Computed values

Crystal  System  Theory  Remark  log10 of the forward rate constant in s⁻¹ at 200 °C  log10 of the forward rate constant in s⁻¹ at 300 °C  log10 of the forward rate constant in s⁻¹ at 400 °C
reaction RuCp2* → Ru(cyclo[CCHCHCHCH])(Cp)* + H* on Ru(0001) precovered with 10.1 O per nm²  supercell area of 1.59 nm²  harmonic transition-state theory on RPBE//rev-vdW-DF2  includes a transfer of charge that depends on the cell, and is probably overstated; the barrier may be too low, as DFT didn't follow the whole path; may be too fast, as any rise to the separated fragments isn't counted  0.4  2.4  3.7